At the PBEsol level, a neutral missing Ge atom (site 7 of 7) in SnGe$_5$ in Pmm2 (24-atom cell, Sn-rich growth conditions) shows an energy of formation of 2.02 eV.
At the LDA level, the ScPbIO$_6$(11-20) surface in P312 (5.4-Å-thick slab) (remark: doubtful: it includes the strain energy of another functional's geometry) shows a specific surface energy of 1.17 J m-2.
At the HLE17 level, MnPdTe$_4$ in C2/m shows a computed VBM–CBM gap of 0.00 eV.
According to WC, Bi incorporated on the Sb sublattice in Hf$_4$AlC$_2$Sb in P-6m2 (site fraction 1/4) has a density of states N(E) averaged over approximately E$_F$ ± 0.4 eV of 0.376 states/eV per atom.
According to HISS, the (11-20) surface of In3AlAs4 in P3m1 (6.3 Å film) has an electron affinity of 4.09 eV.
At the r2SCAN level, Ga incorporated on the S sublattice (site 2 of 3) in V$_5$S$_8$ in C2/m (site fraction 1/16) shows a lattice parameter a of 11.22 Å, a b of 7.000 Å, a lattice parameter c of 8.080 Å, an average distance from the impurity site to the 3 nearest atoms of 2.542 Å and a relative change in volume per atom of 4.660 %.
According to PBEsol, YNi$_2$Al$_2$ in I4/mmm has an incompressibility of 115 GPa.
According to HSE06, the FePtPdNi(100) surface in I-4m2 (5.7-Å-thick slab) has a total magnetic moment per atom of 1.27 μB/atom.
At the PBEsol level, PdPtGe in P4/nmm shows a lowest Γ-point phonon frequency excluding acoustic modes (imaginary reported as negative) of 60.23 cm^-1.
According to HSE06, the Y$_3$AuAl$_3$Si$_2$(10-10) surface in P-62m (17.9-Å-thick slab) has a computed VBM–CBM gap of 0.00 eV.
At the PBEsol level, Li$_2$CaAg$_2$As$_2$ in R-3m (remark: without LO-TO splitting) shows a highest optical phonon frequency at Γ of 369 cm^-1.
At the rSCAN level, the Mg$_2$Si(311) surface in Fm-3m (17.2-Å-thick slab) shows an ionization potential (IP) of 3.91 eV.
At the HSE06 level, the (110) surface of SiS2 in Pna21 (13.9 Å film) shows an electron affinity of 4.88 eV.
According to EV93, a neutral Pd-on-Y antisite in YPdBC in P4/nmm (simulation box of 32 atoms) has a density of states N(E) averaged over approximately E$_F$ ± 0.4 eV of 0.232 states/eV per atom.
According to optPBE-vdW, MgSc$_5$Cu$_3$Ni$_3$ in Imm2 (remark: doubtful: it includes the strain energy of another functional's geometry) has an E$_f$ of -0.39 eV per atom.
At the MS1 level, W substituting for Sn in rock-salt SnSe in Fm-3m (1 in 16) (remark: doubtful: the moment doesn't fit the electron count, so bands are partly filled on this k-mesh) shows a total spin magnetic moment of the cell of 3.295 Bohr magnetons and a maximum atom-resolved spin moment of 2.003 Bohr magnetons.
According to r2SCAN, a neutral In-on-As antisite (site 1 of 2) in In4NAs2Sb in R3m (32-atom cell) has a density of states N(E) averaged over approximately E$_F$ ± 0.4 eV of 0.158 states/eV per atom.
At the PBEsol level, the Cu$_2$InAlTe$_4$(100) surface in I-4 (9.1-Å-thick slab) shows an ionization potential (IP) of 4.69 eV.
According to LDA, a neutral missing Ag atom in ScAgZn$_2$ in Fm-3m (supercell size: 32 atoms, reference: pure elements) (remark: doubtful: it includes the strain energy of another functional's geometry) has an energy of formation of 2.23 eV.
At the r2SCAN level, CsKIn$_2$F$_6$ in R3 shows a V/N of 19.7 Å3/atom.
At the PET-OMAD-S (machine-learned potential) level, a neutral interstitial H atom in Mg$_4$Pd$_3$ in R-3 (28-atom cell, Pd-rich growth conditions) shows an energy of formation of -0.05 eV.
According to r2SCAN, Ta$_8$Cr$_{15}$Mo in R-3m has a lattice parameter a of 9.790 Å and a lattice parameter c of 12.02 Å.
At the HISS level, the HfMoO$_4$(110) surface in I4$_1$/amd (7.0-Å-thick slab) shows a total magnetic moment per atom of 0.33 μB/atom.
At the LDA level, a neutral Ir-on-Pt antisite in Ir7Pt in Fm-3m (32-atom cell, Ir-rich) shows an energy of formation of -0.17 eV.